Within HSE06, In on Si's site with added H near the interface of SiO2 on Si0.75Ge0.25(001) strained to Si (3.5 Å into the Si0.75Ge0.25 from interface 1) (remark: one site in one model; not checked against measurements) is found to have a passivation energy referenced to molecular H₂ (negative = exothermic, EF at mid-gap of Si₀.₇₅Ge₀.₂₅) of 0.47 eV.
Within HISS, C on N's site with added H near the interface of Si3N4 on the polar faces of GaN (1.4 Å into the GaN from interface 1, the Ga face, (0001), of GaN against Si3N4) (remark: one site in one model; its depth differs with its charge; not checked against measurements) is found to have a passivation energy referenced to molecular H₂ (negative = exothermic, EF at mid-gap of GaN) of -1.61 eV.